Computed values

| Formula | Symmetry | System | Method | Result |
|---|---|---|---|---|
| monoclinic AuBa₂I₃(001) surface | #11 | - | r²SCAN | surface energy 0.22 J/m2 |
| orthorhombic Pt₃Si(021) surface | - | - | r²SCAN | surface energy 1.64 J/m2 |
| monoclinic Mn₅Si | #12 | - | r²SCAN | magnetic moment 0.09 μB/atom |
| CsCl-type MgPd(211) surface | - | - | r²SCAN | work function 3.90 eV |
| TaNi4Be | R3m | (10-14) surface, no spin | r²SCAN | surface energy 2.77 J/m2 |
| tetragonal Al₃Fe₅MnTiW₂ | #119 | - | HSE06 | calculated band gap 0.87 eV |
| hexagonal BeO₇Sn₃ | #173 | - | r²SCAN | volume 11.5 Å³/atom |
| Ba2La8Al2Sb2O3 | I4/mmm | - | r²SCAN+rVV10 | surface energy of the lowest termination of the easiest face 0.44 J/m²; work function of the lowest termination of the easiest face 1.91 eV |
| hexagonal C₂InTaZr₂(0001) surface | #194 | - | r²SCAN | surface energy 1.78 J/m2 |
| monoclinic S₅Te₄(201) surface | #5 | - | r²SCAN+rVV10 | surface energy 0.21 J/m2 |
| CsLiB2C14 | Pmma | - | r²SCAN | volume 12.1 Å³/atom |
| monoclinic O₃SeSi₂ | #8 | - | r²SCAN+rVV10 | magnetic moment 0.00 μB/atom |